First-principles data

We ran HSE06+D3 on monoclinic C₇H₅ClO₂ in P2₁, no. 4 and found that its average first-shell bond length around the Cl site is 1.733 Å.

When CsInBiH in P3m1 is calculated with r2SCAN+rVV10 (remark: doubtful: the gap is so narrow that the bands may be inverted), the hole effective mass (harmonic mean over directions) is 0.060 m_e.

We ran SG4 on orthorhombic W₄Ru₃Ir in Fmm2, no. 42 and found that its E_form is 0.0 eV/atom.

When tetragonal URh₂Ge₂ in I4/mmm, no. 139 (+2.4% uniaxial deformation along [100]) is calculated with DFT (r2SCAN), the magnetization M is 0.0 μ_B/atom.

When tetragonal BaRuPF in P4/nmm, no. 129 is calculated with DFT-PBEsol (remark: without LO-TO splitting), the top zone-centre optical mode is 363 cm^-1.

When rhombohedral TiScBr₆ in R3̄, no. 148 is calculated with SevenNet-l3i5 (machine-learned potential) (remark: without LO-TO splitting), the top zone-centre optical mode is 232 cm^-1.

When monoclinic antimony pentaselenide (Sb₂Se₅) in C2/m, no. 12 is calculated with BEEF-vdW, the theoretical band-gap energy is 0.0 eV.

When AcCd2BiO6 in R3 (-3.6% biaxial strain in the (0001) plane) is calculated with hybrid DFT (HSE06), the lattice parameter along the a axis is 5.626 Å, the c is 16.17 Å, the mass density is 8.508 g/cm^3, the mean NN distance is 2.145 Å, the shortest Ac–neighbor distance in the first coordination shell is 2.382 Å and the longest Ac–neighbour distance in the first coordination sphere is 2.574 Å.

When cubic Y₆In₂O in Fm3̄m, no. 225 is calculated with DFT-PBEsol, the E_form is -1.0 eV/atom.

When monoclinic C₁₀H₉BrClNO₂ in P2₁, no. 4 is calculated with r2SCAN+rVV10+SOC, the electron effective mass is 3.47 m_e.

When tetragonal MgScAlTe₄ in I4̄, no. 82 (+1% uniaxial deformation along [110]) is calculated with DFT-PBEsol (remark: doubtful), the hole effective mass (harmonic mean over directions) is 0.960 m_e.

When tetragonal BaPbTe₂ in P4/mmm, no. 123 is calculated with SCAN, the electron effective mass is 0.16 m_e.

We ran PBE0 on monoclinic AlGa₃Te₃Se in Cm, no. 8 (-0.5% (001) biaxial strain) and found that its theoretical band-gap energy is 2.1 eV.

When monoclinic Cu₂InAlO₄ in P2/m, no. 10 (+1% (100) biaxial strain, out-of-plane dimension fixed) is calculated with r2SCAN+D4, the electron effective mass is 0.55 m_e.

We ran DFT (r2SCAN) on tetragonal TiMn₂Fe₅ in I4/mmm, no. 139 (+3% (001) biaxial strain) (remark: doubtful) and found that its (001) out-of-plane strain is -3.774 %.

We ran r2SCAN+rVV10 on monoclinic C₄H₉PO₄S in Pc, no. 7 and found that its E_form is -0.5 eV/atom.